DFT results

amorphous InGaZnO4 with 6.9 OH/nm², band of the antisymmetric C-H stretch of CH3 bonded to C (mixed with the antisymmetric C-H stretch of CH2 bonded to C and Zn; 3 modes per cell) at the reacting site before the step O-H* + O-ZnEt* → (O)2Zn* + C2H6 (earlier: ZnEt2 binds at O-H and loses Et as C2H6), cell area 1.2 nm² by DFT (PBEsol) (remark: one small patch, and a learned potential made the glass) -> mean length of the stretching bonds 1.105 Å
NH2/NH-terminated β-Si3N4(0001) (6.0 NH2 nm⁻², 6.0 NH nm⁻²), band of the antisymmetric Si-N stretch of NH bonded to two Si (one mode per cell) at the reacting site after the step Mo(CO)6 → Mo(CO)5* + CO, cell area 1.5 nm² by DFT (PBEsol) (remark: the product may have lower forms) -> mean length of the stretching bonds 1.716 Å
hydroxylated (-111) surface of monoclinic HfO2 with 2.3 terminal OH/nm² and 2.3 bridging OH/nm², band of the O-H stretch of hydrogen-bonded OH bonded to two Hf (one mode per cell) at the reacting site before the step O-H* + AlMe3 → O-AlMe2* + CH4, cell area 1.3 nm² by DFT (PBEsol) -> mean length of the stretching bonds 1.030 Å
bare Ir(111), band of the antisymmetric C-H stretch of CH2 bonded to C and Zn (mixed with the antisymmetric C-H stretch of CH3 bonded to C; one mode per cell) at the reacting site after the step ZnEt2 → ZnEt* + Et*, 1.0 nm² cell by r²SCAN+rVV10 (remark: the product may have lower forms) -> mean length of the stretching bonds 1.095 Å
α-cristobalite SiO2(101) with 4.9 single silanols per nm², band of the O-H stretch of weakly hydrogen-bonded OH bonded to Si (one mode per cell) at the reacting site before the step O-Ru(EtCp)* + N2H4 → O-Ru(NHNH2)* + EtCpH (earlier: Ru(EtCp)(dmpd) binds at O-H and loses dmpd as Hdmpd; dmpd = 2,4-dimethylpentadienyl), 1.6 nm² cell by DFT (PBEsol) (remark: another conformer than in r2SCAN+rVV10) -> mean length of the stretching bonds 0.986 Å
pristine Mo(110), band of the symmetric Si-C stretch of CH3 bonded to Mo and Si (one mode per cell) at the reacting site before the step F* + SiMe3* → SiMe3F (earlier: SiMe3F dissociates at its bond to F), cell area 1.1 nm² by DFT (PBEsol) -> mean length of the stretching bonds 1.921 Å
silicon (100)-(2×1) surface with one OH group and one hydrogen atom per dimer and the groups lined up on one side of the row, band of the symmetric Mo-O stretch of O bonded to Mo and Si (mixed with the Si-O stretch of O bonded to Mo and Si; one mode per cell) at the reacting site after the step O-H* + O-MoO2Cl* → (O)2MoO2* + HCl (earlier: MoO2Cl2 binds at O-H and loses Cl as HCl), cell area 1.2 nm² by DFT (PBEsol) (remark: the product may have lower forms) -> mean length of the stretching bonds 1.885 Å
bare Ru(0001), band of the Ru-F stretch of F bonded to Ru and W (mixed with the Ru-W stretch of W bonded to four F and three Ru; one mode per cell) at the reacting site before the step WF4* → WF3* + F* (earlier: WF6 dissociates at its bond to F, then the fragment gives F to the face), 1.0 nm² cell by DFT (PBEsol) -> mean length of the stretching bonds 2.201 Å
pristine Rh(111), band of the symmetric Rh-Al stretch of Al bonded to two C and three Rh (mixed with the motion of the slab's own bonds; one mode per cell) at the reacting site after the step AlMe3 → AlMe2* + Me*, cell area 1.0 nm² by DFT (PBEsol) (remark: the product may have lower forms) -> mean length of the stretching bonds 2.444 Å
hydroxylated α-Al2O3(0001) surface with 15.3 bridging OH groups per nm², band of the antisymmetric C-H stretch of CH3 bonded to N (the higher in wavenumber of 2 such; 2 modes per cell) at the reacting site before the step O-H* + O-SiMe2(NMe2)* → (O)2SiMe2* + HNMe2 (earlier: SiMe2(NMe2)2 binds at O-H and loses NMe2 as HNMe2), cell area 1.4 nm² by rev-vdW-DF2 -> mean length of the stretching bonds 1.100 Å
pristine Al(111), band of the C-C stretch of CH bonded to two C and Ru (the lower in wavenumber of 2 such; one mode per cell) at the reacting site after the step RuCp2 → Ru(C5H5)* + C5H5*, cell area 1.1 nm² by r²SCAN+rVV10 (remark: the product may have lower forms) -> mean length of the stretching bonds 1.427 Å, Cartesian force constant between the bond's two atoms (along the bond) 27.6 eV/Å²
Ge(100)-(2×1), with one SH and one H on each dimer, and every SH on the same side of the row, band of the Ge-S stretch of SH bonded to Ge (2 modes per cell) at the reacting site before the step S-H* + MoO2Cl2 → S-MoO2Cl* + HCl, 1.3 nm² cell by rev-vdW-DF2 -> mean length of the stretching bonds 2.262 Å